When Si on Ga's site next to interstitial H in zinc-blende GaAs (F-43m) (charge +1, spin 1/2, about C3v symmetry, nucleus: H with 1 Si at 1.54 Å and 1 As at 1.86 Å, part of the defect, 1.86 Å from the atom with the most spin) is calculated with r²SCAN on HSE06 geometries (remark: this charge is never the stable one), the ¹H isotropic hyperfine coupling constant is -42.0 MHz, the ¹H dipolar hyperfine coupling T (A∥ = a_iso + 2T) is 21.6 MHz and the Voronoi spin population of the atom is 0.134 electrons.
We ran r²SCAN on HSE06 geometries on a pair made of Li replacing Ga and a H interstitial defect (Li_Ga–H_i) in monoclinic Ga2O3 (charge 0, spin 1/2, on the Ga site with 4 O at a mean 1.84 Å, about C1 symmetry, nucleus: H with 1 O at 0.97 Å, part of the defect, 3.36 Å from the atom with the most spin) and found that its ¹H isotropic hyperfine coupling constant is -0.41 MHz, its ¹H dipolar hyperfine coupling T (A∥ = a_iso + 2T) is 1.56 MHz and its Voronoi spin population of the atom is 0.000 electrons.
We ran PBEsol on HSE06 geometries on a pair made of Zn replacing Al and a H interstitial defect (Zn_Al–H_i) in sapphire (Al2O3) (charge +1, spin 1/2, about C1 symmetry, nucleus: H with 1 O at 0.99 Å, part of the defect, 2.52 Å from the atom with the most spin) and found that its ¹H isotropic hyperfine coupling constant is 0.26 MHz, its ¹H dipolar hyperfine coupling T (A∥ = a_iso + 2T) is 2.19 MHz and its Voronoi spin population of the atom is 0.000 electrons.
We ran PBEsol on HSE06 geometries on a pair made of Mg replacing Ga and a H interstitial defect (Mg_Ga–H_i) in zinc-blende GaP (charge -1, spin 1/2, about Cs symmetry, nucleus: H with 1 P at 1.55 Å and 1 Mg at 2.13 Å, part of the defect, 3.99 Å from the atom with the most spin) (remark: this charge is never the stable one) and found that its ¹H isotropic hyperfine coupling constant is 303 MHz, its ¹H dipolar hyperfine coupling T (A∥ = a_iso + 2T) is 0.00 MHz and its Voronoi spin population of the atom is 0.178 electrons.